According to phonons at Γ and the response to a field (r2SCAN+rVV10), ZrSnSe4 (Imm2) (temperature: 600, bands: hse06, carriers: holes, doping: 19) has a static dielectric constant εs (AMSET input) of 18.9 and an effective polar-mode energy Epo of 19 meV.

At the r2SCAN+U level, 9R-BaMnO3 shows a B0 of 118 GPa.

According to r2SCAN+rVV10, Ag1 Cu1 Hg1 S4 Si1(110) surface (I-4) has a surface energy per unit area of 0.6 J/m².

According to r2SCAN+U, Bi1 Li2 Ni3 O8 (P4332) has a max. atomic moment of 1.03 μ_B, a saturation magnetization of 0.24 T and a FM stabilisation energy against the most favourable competing order of 3 meV per magnetic atom.

At the r²SCAN level, Be1 Cd4 Te5 (I-4) shows a κL along the highest-κ direction at 300 K (r2SCAN, BTE) of 4.04 W/m-K.

According to r²SCAN, YbB12 (Fm-3m) has a max. atomic moment of 0.31 μ_B, a saturation magnetization of 0.00 T, a magnitude of the spin polarisation of the Fermi-level density of states of 0.00 % and a FM stabilisation energy against the most favourable competing order of -5 meV per magnetic atom.

At the r²SCAN level, Co1 In3 Zr5 (P63/mcm) shows a density of 7.42 g/cc, a ΔE vs. competing phases of 37 meV atom⁻¹, a cohesive energy per atom of 4.83 eV atom⁻¹ and an electronic density of states at the Fermi level N(EF) of 0.89 per eV per atom.

At the r2SCAN with the gap of HSE06, with independent particles level, Al3 La1 O7 Sr1 (Cmm2) shows a largest principal refractive index in the long-wavelength limit of 1.74 and an E0 (Wemple-DiDomenico model) of 11.4 eV.